SiIOCH(CH2N(CH3)2)(CH3) on Ni/Si-terminated NiSi (010) in the b < a < c axis setting by optB88-vdW//rev-vdW-DF2 (remark: the same calculation in rev-vdW-DF2 missed its lab check; some starts fell apart, so it may be short-lived) => formation energy (against CH4(g), NH3(g), H2O(g), SiH4(g), HI(g) and H2(g)) 0.64 eV
amorphous InGaZnO4 containing an F_i defect, site where it relaxes to a fluoride ion in the -1 charge state, d(F–Zn) = 1.98, 2.10, 2.28 Å, EF = EC, μ_F = ½E(F2) by HISS (remark: a learned potential made the glass; not checked against measurements; one site in one model) => E_form, charge state -1 -4.29 eV
SiHOC(CF3)(CHC(CF3)(O)) adsorbed on the Rh (100) facet by r²SCAN+rVV10//rev-vdW-DF2 (remark: the same calculation in rev-vdW-DF2 missed its lab check; some starts fell apart, so it may be short-lived) => formation energy referenced to gas-phase H2O, CH4, SiH4, HF and H2 5.77 eV
O vacancy near the interface of HfO2/SiO2 on Si(001) (model 2), 0.1 Å into the amorphous SiO2 from interface 3, the second interface of SiO2 with HfO2, at a site bonded to 1 Hf + 1 Si, Fermi level at the VBM of Si, against O2 molecules by DFT-r2SCAN (remark: one site in one model; a nearby site is lower; a lower state of another sort isn't counted; includes a wider rearrangement of the stack; not converged with the cell's size; not checked against measurements) => E_form(q = +2) 5.38 eV
an As vacancy near the interface of HfO2 on In-terminated InAs(001), 1.9 Å into the InAs from interface 1, the upper cation-terminated (001) face of InAs against HfO2, at a site bonded to 4 In, Fermi level at the VBM of InAs, against grey As by DFT-r2SCAN (remark: one site in one model; includes a wider rearrangement of the stack; not checked against measurements) => E_form(q = -2) 4.10 eV
O_i in a-In-Ga-Zn-O (In:Ga:Zn = 4:1:1), at a site where it rests at charge 0 as a peroxide ion, with O bonded to Ga at 2.00 Å, In at 2.26 Å, Zn at 2.30 Å, and O bonded to Zn at 1.99 Å, Ga at 2.03 Å, In at 2.28 Å, Fermi level at the conduction band minimum, against ½O2 by DFT-r2SCAN (remark: a learned potential made the glass; not checked against measurements, and a related check on crystals missed; one site in one model; includes a lasting rearrangement of the glass) => E_form, charge state 0 1.01 eV, E_form, charge state -2 -0.70 eV
Al(C2H5)2Cp adsorbed on Al/Ru-terminated RuAl(110) by optB88-vdW//rev-vdW-DF2 (remark: the same calculation in rev-vdW-DF2 missed its lab check; an adsorbate's ring lies on the surface, and has nearly left its metal) => formation energy (against Al(C2H5)2Cp(g)) -3.01 eV, ΔEf (vs. Al(s), CH4(g), H2(g)) 5.41 eV
Hf(NH2)Br2 adsorbed on the Hf/N-terminated HfN(100) surface by r²SCAN+rVV10//rev-vdW-DF2 (remark: the same calculation in rev-vdW-DF2 missed its lab check) => formation energy relative to Hf(s), HBr(g), NH3(g) and H2(g) -6.68 eV